Crystal, Symmetry, Case, Method, Computed energy band gap [eV]
cubic Mg3ZnO4, Pm-3m, -1% biaxial strain in the (001) plane, PBE, 2.12